First-principles data

Calculations on InCu (space group No. 221) with GGA-PBEsol yield a density of states within about 0.2 eV of the Fermi level of 0.395 states/eV per atom, a mean Fermi velocity of 10.88 10⁵ m/s and an energy relative to the P4/mmm structure of 9.03 meV/atom.